DFT results

According to r²SCAN, an In atom (with a share of the trapped electrons; neighbours O at 2.20, 2.22 and 2.22 Å; nearest metal In at 3.24 Å; 2.84 Å from the defect) at interstitial H (charge -1; as a hydroxyl; nearest metals Zn at 2.6 Å, In at 2.8 Å, In at 2.8 Å, Zn at 2.9 Å and Zn at 3.1 Å) in amorphous InGaZnO4 of low density (4.75 g/cm³) (remark: such values missed their lab check, which had only other elements; a learned potential made the glass; it may ionize in a larger cell; metals trap two of the electrons, and in HSE06 such forms are almost never as stable as charge +1) has a quadrupole coupling C_Q of ¹¹⁵In of 161 MHz and a field-gradient asymmetry η of 0.70.